Calculated properties

Task: estimate the r²SCAN+rVV10 result for a neutral C atom on Si's site in clean Si(001)-2×1, calculated in a cell of four dimers (1.18 nm² supercell).
Answer: mean length of the C atom's bonds to the host (in the top atomic layer) 1.85 Å, mean length of the C atom's bonds to the host (in the second atomic layer) 1.98 Å, mean length of the C atom's bonds to the host (in the third atomic layer (between the dimer rows)) 2.02 Å, mean length of the C atom's bonds to the host (in the third atomic layer (under a dimer row)) 1.96 Å, mean length of the C atom's bonds to the host (in the fourth atomic layer (between the dimer rows)) 2.03 Å and mean length of the C atom's bonds to the host (in the fourth atomic layer (under a dimer row)) 1.98 Å

Task: estimate the scalar-relativistic r²SCAN result for an isolated pair of neutral Te atoms (lowest electronic state found).
Answer: splitting between the two lowest-energy electron configurations found (R = 0.35 Å) 0.56 eV, splitting between the two lowest-energy electron configurations found (R = 0.4 Å) 0.71 eV, splitting between the two lowest-energy electron configurations found (R = 0.45 Å) 0.97 eV, splitting between the two lowest-energy electron configurations found (R = 0.6 Å) 0.47 eV, splitting between the two lowest-energy electron configurations found (R = 0.7 Å) 0.15 eV and splitting between the two lowest-energy electron configurations found (R = 0.8 Å) 0.08 eV

Task: estimate the DFT-r2SCAN result for the Σ13(431)[-111] symmetric tilt GB in fcc Ag (remark: this method missed its lab check).
Answer: grain-boundary energy γ_GB 0.538 J m⁻² and interface excess volume per area 0.35 Å

Task: estimate the DFT (LDA) result for wurtzite AlN doped with 8.33% La on the cation sites, with the dopants aligned in continuous columns along the c axis (supercell of Al44La4N48, σ_ij = 0 for all components) (remark: not checked against measurements).
Answer: cell parameter a 3.150 Å and c 5.066 Å

Task: estimate the PBE0-D3(BJ) on r²SCAN+rVV10 geometries result for one Ar atom in a-C:H network whose H atomic fraction is 36% (represented by C96H54) (at the bottleneck of one simulation cell, centered 1.6 Å from the nearest atom of the unperturbed glass, shortest guest–host contact Ar···H 2.04 Å) (remark: not checked against measurements; the glass is a bond-switching model).
Answer: permeation barrier (highest point on the lowest-barrier path through the glass, relative to the free gas) 2.29 eV and diffusion energy barrier ΔE_diff (top of the easiest pathway through the glass, with the lowest-energy site as zero) 2.25 eV

Q: What does DFT (LDA) give for Al-substituted HfO2 in the tetragonal P42/nmc structure (12.5% of cation sites, filled layer by layer in adjacent planes normal to the polar phase's c axis) with charge-balancing vacancies on 3.12% of the O sublattice (supercell of Hf28Al4O62, σ_ij = 0 for all components) (remark: not checked against measurements; the tetragonal cell is distorted, and is tetragonal only on average)?
A: The average high-frequency dielectric constant ε_∞ is 4.86.

Q: What does DFT-r2SCAN give for the complex formed by a nitrogen self-interstitial and a nitrogen self-interstitial in wurtzite aluminum nitride (charge state -2)?
A: The N Bader charge (mean of 2 atoms, 1.3 Å from defect centre) is -1.60 e, the Bader charge of one Al atom 1.4 Å from the defect center is 2.41 e, the Bader charge of one N atom 1.7 Å from the defect center is -1.65 e, the Bader charge of one Al atom 1.9 Å from the defect center is 2.39 e, the Bader charge of one Al atom 2.6 Å from the defect center is 2.42 e and the N Bader charge (mean of 2 atoms, 2.6 Å from defect centre) is -2.40 e.

Q: What does transition-state theory on r²SCAN+rVV10 give for a lone Cu adatom on Cu(110) strained biaxially by −3% (remark: not checked against measurements; the prefactor is assumed, and may be tenfold off)?
A: The single-path hopping rate in the most favorable direction at 25 °C is 2.8e+08 s⁻¹, the single-path hopping rate in the most favorable direction at 100 °C is 1.9e+09 s⁻¹, the single-path hopping rate in the most favorable direction at 250 °C is 1.7e+10 s⁻¹ and the single-path hopping rate in the most favorable direction at 400 °C is 5.9e+10 s⁻¹.

Q: What does LAK on r²SCAN geometries give for an O atom (bonded to 4 In; to 3 In without the defect; 3.09 Å from the defect) at interstitial H (charge +1; as a hydroxyl; nearest metals In at 2.6 Å, In at 2.6 Å, In at 2.7 Å, In at 3.2 Å and In at 3.5 Å) in amorphous InGaZnO_x (In/Ga/Zn molar ratio 4/1/1) (remark: such values missed their lab check; a learned potential made the glass; the structure isn't a minimum in HSE06)?
A: The ¹⁷O quadrupolar coupling constant C_Q is 2.81 MHz.

Task: estimate the PBEsol (partly with r²SCAN force constants) + T-matrix and Boltzmann transport result for Zn on C's site in C (Fd-3m) (charge +1, 3 unpaired electrons, no free-carrier scattering) (remark: the same calculation in r2SCAN missed its lab check on dopants that give free carriers; leaves out scattering by the defect's spin or reorientation; from a small supercell, whose images affect the defect strongly).
Answer: defect density required to reduce the lattice thermal conductivity by 10% at 300 K 1.6e+18 per cm³ and defect density required to reduce the lattice thermal conductivity by 50% at 300 K 2.5e+19 per cm³

Q: What does optB88-vdW//rev-vdW-DF2 give for the elementary step Ta(NH3)F5(ad) → TaF5(ad) + NH3(ad) on ε-TaN(10-11) terminated by N atoms (remark: the same calculation in rev-vdW-DF2 missed its lab check; the barrier may be far too high, as the path may not begin at the reactant's lowest pose)?
A: The activation energy (E_a) relative to the adsorbed reactant state is 1.31 eV.

Task: estimate the transition-state theory on optB88-vdW//r²SCAN+rVV10 result for H2 adsorbed on a full inhibitor layer of (dimethylamino)trimethylsilane (bound by SiMe3(NMe2) + H* → SiC3H9* + C2H7N; 3.0 per nm²) on hydroxylated (-111) surface of monoclinic ZrO2, with 4.5 bridging OH groups per nm² (1.33 nm² supercell) (remark: r2SCAN+rVV10 missed its lab check on layers' densities and losses).
Answer: log10 of the molecular desorption rate constant in s⁻¹ at 150 °C 11.2, log10 of the molecular desorption rate constant in s⁻¹ at 250 °C 11.1, log10 of the molecular desorption rate constant in s⁻¹ at 350 °C 11.1 and log10 of the molecular desorption rate constant in s⁻¹ at 450 °C 11.0